First-principles data

r2SCAN on r2SCAN+rVV10 geometries predicts that a surface Mo atom (bonded to 10 Mo, and to C of the adsorbate; 0.1 Å above the adsorbate-free surface's top heavy atom; one of 2 alike) beside intact adsorbed 3-hexyne on clean Mo(110) (at a coverage of 0.89/nm²) has a Mo Bader charge (ground state) of 0.29 e and a Mo Bader charge (core-hole state, incl. hole charge) of -0.17 e.